Crystal  Symmetry  System  Functional  Remark  Result
C1 O2  P4₂/mnm, No. 136  -  DSH  -  optical constant k at λ = 589 nm 0.000; optical constant k at λ = 193 nm 0.000
Gd3Ag3Si2Ge  P-62m  -  DFT (PBEsol)  -  density of states within about 0.2 eV of the Fermi energy 0.184 states/eV per atom; spin polarization near the Fermi level -5.70 %; Hill shear modulus 53.91 GPa; Young's modulus (Voigt–Reuss–Hill average) 135.8 GPa; elastic tensor component C11 149.8 GPa; elastic tensor component C12 52.47 GPa
Co1 Nb5 Ta4  P4/mmm, No. 123  -  PBEsol+DMFT  -  largest screened d-shell local moment in the paramagnetic phase 0.348 Bohr magnetons; largest unscreened (instantaneous) d-shell local moment 1.748 Bohr magnetons; quasiparticle mass enhancement 1.124
Cd1 H12 O9 Te1  R3, No. 146  -  hybrid DFT (HSE06)  -  calculated E_g^dir 5.920 eV
ordered Ga₀.₅Al₀.₅Te₀.₁₂₅Se₀.₈₇₅  P3m1, No. 156  +1.5% equibiaxial strain in (0001), other strain components zero  DFT-LDA  -  calculated bandgap energy 0.80 eV
MnH2  I4/mmm  -  DFT (r2SCAN)  not the ground state  total magnetic moment per atom 0.00 μ_B/atom
Bi1 In4  P3̄m1, No. 164  applied [0001]–[112̄0] shear of +1.2%  DFT (r2SCAN)  -  density of states within about 0.2 eV of the Fermi energy 0.405 states/eV per atom; strain-induced change in total energy 0.150 meV atom⁻¹; stress in shear 0.129 GPa
As1 Ca1 In2  P4/mmm, No. 123  -  LAK  -  density of states within about 0.2 eV of the Fermi energy 0.345 states/eV per atom; Fermi velocity averaged over the Fermi surface 8.800 10⁵ m/s
Au1 Pd2 Tl1  P4₂/mmc, No. 131  -  SCAN  -  density of states within about 0.4 eV of the Fermi energy 0.363 states/eV per atom
Br2 Cl2 Cu1 In1 Tl1  I4mm, No. 107  -  hybrid DFT (HSE06)  -  density of states within about 0.4 eV of the Fermi energy 0.313 states/eV per atom
Ni9AuSi2  P4/mmm  -  DFT (r2SCAN)  -  crystal density 9.782 g cm⁻³; mean nearest-neighbour distance 2.430 Å; a 3.542 Å; lattice parameter c 10.57 Å; mean distance d_avg of the 12 nearest atoms from the Si site 2.461 Å
As1 In6 P3 Sb2  P3m1, No. 156  +1% uniaxial deformation along [0001]  DFT (r2SCAN)  -  a 4.340 Å; lattice parameter c 21.62 Å; crystal density 5.179 g cm⁻³; mean nearest-neighbour distance 2.622 Å; shortest bond length from P to its first coordination sphere 2.560 Å; longest P bond length in the first coordination shell 2.628 Å
SnBiO4  I-4m2  -  optB88-vdW  -  density of states within about 0.2 eV of the Fermi energy 0.321 states/eV per atom
Ag1 Ga1 Hg2 S2 Se2  P1, No. 1  -  PET-OMAD-S (machine-learned potential)  -  Hill shear modulus 16.45 GPa; Young's modulus (Voigt–Reuss–Hill average) 44.99 GPa; Poisson's ratio (Voigt–Reuss–Hill average) 0.367; speed of sound (longitudinal, polycrystalline) 3.412 km/s; polycrystalline shear wave velocity 1.563 km/s; elastic Debye temperature θ_D 180.1 K
K2InGaSb2  Cm  -  TPSSh  -  calculated bandgap energy 0.36 eV
Al3 U1  Pm3̄m, No. 221  +0.75% uniaxial deformation along [001]  hybrid DFT (HSE06)  not the ground state  total magnetic moment per atom 0.70 μ_B/atom